DFT results

OH adsorbed on fluorinated wurtzite ZnO(0001), with 5.6 bridging F per nm², coverage 0.92 per nm², intact by r2SCAN+rVV10 (remark: the program warned about an electronic state; a self-trapped state could be lower; the gap nearly closes, so it's sensitive to the cell and method; the slab has an unscreened polarization field) → E_c^nl contribution to E_ads -0.11 eV, ΔZPE of adsorption 0.14 eV, maximum adsorbate vibrational wavenumber (harmonic approximation) 3820 1/cm